Calculations on monoclinic Cr2GeTe3 (#11) with r2SCAN+rVV10 (remark: the magnetic order is undecided) yield a magnetic moment of 1.2 μB per atom.

With r²SCAN, we obtain for tetragonal V3Mn6C (#139) (treated as non-magnetic) a formation energy of 0.1 eV per atom.

Calculations on cubic Sc4MgMn (111) (#216) with r²SCAN yield a surface energy of 1.0 J/m².

With r²SCAN, we obtain for trigonal La4Zn5P (#164) (remark: the magnetic order is undecided) a magnetic moment of 0.2 μB per atom.